According to r²SCAN, an O atom (bonded to 1 In, 1 Ga and 2 Zn; to 1 In, 1 Ga and 1 Zn without the defect; 2.92 Å from the defect) at an O vacancy (charge 0; the missing O was bonded to 1 In, 1 Ga and 2 Zn; nearest metals Ga at 1.5 Å, Zn at 1.8 Å, In at 2.3 Å, Zn at 2.6 Å and Ga at 3.4 Å) in amorphous phase of InGaZnO4 (270 K/ps quench) (remark: such values missed their lab check; a learned potential made the glass; the structure isn't a minimum in HSE06; includes a lasting rearrangement of the glass) has a ¹⁷O quadrupole coupling constant (C_Q) of -1.86 MHz and an EFG asymmetry parameter η of 0.84.